DFT results

| Crystal | Space group | System | Functional | Remark | Result |
|---|---|---|---|---|---|
| Rh on Zr(0001) in pseudomorphic registry | - | 2 monolayers | r²SCAN+rVV10 | the slab's magnetism may be an artefact | electron work function 4.48 eV; shortest distance between the first layer and substrate Zr atoms 2.64 Å; absolute value of the Hirshfeld-projected spin moment per atom, top layer 1.44 μB; surface d-band center vs. E_F, top layer -1.48 eV |
| fluorine adatom layer on the RhAl(110) surface exposing both aluminum and rhodium | - | 1.01 nm² cell | rev-vdW-DF2 | - | surface work function at 1.0 adsorbates/nm² 5.44 eV; mean Bader charge per adsorbate at 1.0 per nm² -0.88 e; surface work function at 4.0 adsorbates/nm² 5.74 eV; mean Bader charge per adsorbate at 4.0 per nm² -0.84 e; surface work function at 5.9 adsorbates/nm² 6.34 eV; mean Bader charge per adsorbate at 5.9 per nm² -0.84 e |
| Ru | P63/mmc | free-standing 0.7 nm thick (10-10) film, 6 atomic layers, both faces Ru-terminated and cut 0.78 Å above the next layer, with 8.7 Cl atoms/nm² adsorbed in an ordered layer on the top face | r2SCAN | this method missed its lab check on elements' work functions; magnetic here, unlike the bulk, perhaps spuriously | average work function of the top and bottom surfaces 5.02 eV |
| single Ti atom on freestanding graphene containing a C monovacancy at 4% biaxial tension | - | where it lands, in a periodic sheet of 71 atoms | r²SCAN+rVV10 | - | work function of the face carrying the atom 3.98 eV |
| Ir on Nb(110) in pseudomorphic registry | - | 3 monolayers | r²SCAN+rVV10 | - | electron work function 5.61 eV; shortest distance between the first layer and substrate Nb atoms 2.65 Å; atoms-in-molecules (AIM) charge per atom of the first layer -0.55 e; absolute value of the Hirshfeld-projected spin moment per atom, top layer 0.00 μB; surface d-band center vs. E_F, top layer -1.92 eV |
| NH₃/δ-Ni₂Si(100), Ni-terminated surface (lattice constants c > a > b) | - | 1.05 nm² cell | rev-vdW-DF2 | - | surface work function at 6.7 adsorbates/nm² 2.32 eV; mean Bader charge per adsorbate at 6.7 per nm² -0.02 e |
| atomic hydrogen overlayer on the silicon-terminated (210) face of HfSi (unit cell with b < c < a) | - | 1.07 nm² cell | rev-vdW-DF2 | lies above a mixture of thinner and denser layers in rev-vdW-DF2 | surface work function at 9.4 adsorbates/nm² 4.46 eV; mean Bader charge per adsorbate at 9.4 per nm² -0.54 e |
| Ni on Ir(100) in pseudomorphic registry | - | 1 monolayer | r²SCAN+rVV10 | - | electron work function 4.72 eV; shortest distance between the first layer and substrate Ir atoms 2.50 Å; atoms-in-molecules (AIM) charge per atom of the first layer 0.18 e; absolute value of the Hirshfeld-projected spin moment per atom, top layer 0.75 μB; surface d-band center vs. E_F, top layer -1.53 eV |
| Co | Fm-3m | free-standing 1.21 nm thick (100) film, 7 atomic layers | RPBE on rescaled PBEsol geometries | this method missed its lab check on elements' work functions | Φ 4.37 eV |
| CO/Ni(111) | - | 0.85 nm² cell | rev-vdW-DF2 | lies above a mixture of thinner and denser layers in rev-vdW-DF2 | surface work function at 10.6 adsorbates/nm² 7.11 eV; mean Bader charge per adsorbate at 10.6 per nm² -0.28 e |
| TiSi2 | Fddd | free-standing 0.47 nm diameter [100] nanowire, with a the shortest axis and c the longest, 6 atoms per repeat, as Ti2Si4 | RPBE on rescaled r²SCAN geometries | this method missed its lab check on elements' work functions; partly reconstructed from the ideal cut | Φ 3.85 eV |
| an adlayer of SiCl on Ni/Si-terminated NiSi(111) | - | 1.16 nm² cell | rev-vdW-DF2 | the surface itself rearranges; at best metastable in rev-vdW-DF2 | surface work function at 11.2 adsorbates/nm² 5.41 eV; mean Bader charge per adsorbate at 11.2 per nm² 0.06 e |
| Al(100) surface carrying 25.1 adsorbed oxygen atoms per nm², with no termination before adsorption | - | 1.27 nm² cell | r²SCAN+rVV10 | a rebuilt layer, which a real surface needn't reach; this method missed its lab check on level shifts | electron work function 3.33 eV; modification-induced work function change, ΔΦ -1.09 eV |
| Ti on Al(110) in pseudomorphic registry | - | 2 monolayers | r²SCAN+rVV10 | - | electron work function 3.25 eV; shortest distance between the first layer and substrate Al atoms 2.79 Å; absolute value of the Hirshfeld-projected spin moment per atom, top layer 0.64 μB; surface d-band center vs. E_F, top layer 1.12 eV |
| adsorption layer of C₆H₆ on the (101̄1) facet of hexagonal MoSi₂ with silicon termination | - | 1.07 nm² cell | rev-vdW-DF2 | a wider cell binds a lone adsorbate more strongly | surface work function at 0.9 adsorbates/nm² 4.42 eV; mean Bader charge per adsorbate at 0.9 per nm² -2.13 e |
| CoAl | Pm-3m | free-standing 1.31 nm diameter [110] nanowire, 48 atoms per repeat, as Al24Co24 | PBEsol | this method missed its lab check on elements' work functions | Φ 4.39 eV |
| Al₃Sc | Pm3̄m | freestanding 0.72 nm thick membrane with (110) surface orientation, made, 5 atomic layers, both faces Al-terminated, with 4.2 F atoms/nm² adsorbed in an ordered layer on the top face | RPBE on rescaled r²SCAN geometries | this method missed its lab check on elements' work functions | average work function of the top and bottom surfaces 3.97 eV |
| Ag | Fm3̄m | freestanding 4.03 nm thick membrane with (111) surface orientation, made, 17 atomic layers | PBEsol on rescaled r²SCAN geometries | this method missed its lab check on elements' work functions | Φ 4.57 eV |
| an adlayer of atomic F on Si-terminated NiSi2(111) | - | 1.15 nm² cell | rev-vdW-DF2 | - | surface work function at 0.9 adsorbates/nm² 4.98 eV; mean Bader charge per adsorbate at 0.9 per nm² -0.86 e; surface work function at 2.6 adsorbates/nm² 5.53 eV; mean Bader charge per adsorbate at 2.6 per nm² -0.86 e; surface work function at 5.2 adsorbates/nm² 6.22 eV; mean Bader charge per adsorbate at 5.2 per nm² -0.85 e |
| CO/W(110) | - | 1.14 nm² cell | rev-vdW-DF2 | - | surface work function at 14.1 adsorbates/nm² 7.14 eV; mean Bader charge per adsorbate at 14.1 per nm² -0.39 e |
| chlorine adatom layer on the CoSi(100) surface exposing both cobalt and silicon | - | 1.17 nm² cell | rev-vdW-DF2 | the surface itself rearranges | surface work function at 8.5 adsorbates/nm² 5.66 eV; mean Bader charge per adsorbate at 8.5 per nm² -0.62 e; surface work function at 10.2 adsorbates/nm² 5.54 eV; mean Bader charge per adsorbate at 10.2 per nm² -0.59 e; surface work function at 11.1 adsorbates/nm² 5.80 eV; mean Bader charge per adsorbate at 11.1 per nm² -0.57 e |
| clean Cu(100) | - | 1.01 nm² cell | r²SCAN+rVV10 | - | electron work function 4.59 eV |
| initially bare Pt(110), after adsorbing 18.4 Cl per nm² | - | 0.87 nm² cell | r²SCAN+rVV10 | a rebuilt layer, which a real surface needn't reach; its electronic state is in doubt; r2SCAN+rVV10's magnetism here may be an artefact; this method missed its lab check on level shifts | electron work function 5.19 eV; modification-induced work function change, ΔΦ -0.15 eV |
| W on Re(0001) in pseudomorphic registry | - | 2 monolayers | r²SCAN+rVV10 | - | electron work function 5.36 eV; shortest distance between the first layer and substrate Re atoms 2.80 Å; atoms-in-molecules (AIM) charge per atom of the first layer 0.21 e; absolute value of the Hirshfeld-projected spin moment per atom, top layer 0.00 μB; surface d-band center vs. E_F, top layer 0.15 eV |